DFT results

| crystal | symmetry | method | energy of formation [eV/atom] |
|---|---|---|---|
| ordered Ba0.5Sr0.5Pt2Sn | #187 | r²SCAN | -0.8 |
| TaZnAl4 intermetallic | #47 | r²SCAN | -0.1 |
| Cu2As2Se5 | C2/m | r2SCAN+rVV10 | -0.1 |
| Li2SrBe4O6 (lithium strontium beryllium oxide) | #130 | r²SCAN | -2.8 |
| AgNiS2 | R-3m | r²SCAN | -0.3 |
| Cs3Ac2US6 (cesium actinium uranium sulfide) | #12 | r2SCAN+rVV10 | -2.0 |
| Tl2TmF5 | Immm | r²SCAN | -3.2 |
| SrPt2Ga4 intermetallic | #62 | r²SCAN | -0.7 |
| ordered SrPt2Ga0.5Al1.5 | #115 | r²SCAN | -1.0 |
| La7Pt5In6Ge3 (lanthanum platinum indium germanide) | #174 | r²SCAN | -1.0 |
| Ba3TeSe2 | #164 | r2SCAN+rVV10 | -2.3 |
| CsNaThBr6 (cesium sodium thorium bromide) | #163 | r2SCAN+rVV10 | -1.9 |
| Y2Zn2Ge3 (yttrium zinc germanide) | #63 | r²SCAN | -0.6 |
| ScMgRh2 intermetallic | #123 | r²SCAN | -0.8 |
| Mg2AuGa2 intermetallic | #12 | r²SCAN | -0.3 |
| YVFe4 intermetallic | #216 | r²SCAN | 0.0 |
| Rb2CaSnO4 | I-4 | r²SCAN | -2.1 |
| MgNi4P2 (magnesium nickel phosphide) | #166 | r²SCAN | -0.5 |
| Ti3CuGa3 intermetallic | #12 | r²SCAN | -0.4 |
| ZrPd4Zn3 intermetallic | #166 | r²SCAN | -0.6 |
| BaPd2GeAs | #139 | r²SCAN | -0.8 |
| La4Pd12Pt | Im-3m | r²SCAN | -0.8 |
| HoPtGe2 (holmium platinum germanide) | #71 | r²SCAN | -0.9 |
| CeCoGe (cerium cobalt germanide) | #129 | r²SCAN | -0.6 |
| Na3NiSiO4(CO3) | #11 | r2SCAN+U | -2.0 |
| K3Np3HfS8 (potassium neptunium hafnium sulfide) | #166 | r2SCAN+rVV10 | -1.9 |
| NaLaPo2 | #166 | r2SCAN+rVV10 | -1.4 |
| La5Ga2Te (lanthanum gallium telluride) | #140 | r²SCAN | -0.8 |
| Sc5Pd4In | P4/mmm | r²SCAN | -0.8 |
| RbNaInF5 (rubidium sodium indium fluoride) | #15 | r²SCAN | -2.9 |
| La3RhPd2In3 intermetallic | #189 | r²SCAN | -0.9 |
| Fe3Pt7 | C2/m | r²SCAN | -0.3 |